DFT (PBEsol) gives a (001)-oriented film of VFe2Pt2 (thickness ≈ 8 Å, indexed as {110} in the underlying tetragonal cell, Ir substituted for the outermost Pt) (remark: doubtful) a magnetic moment per atom of 0.94 μ_B/atom.
hybrid DFT (HSE06) gives a (001) slab of Sr2CuGe2 (C2/m) (9.9 Å thick) a theoretical energy band gap of 0.00 eV.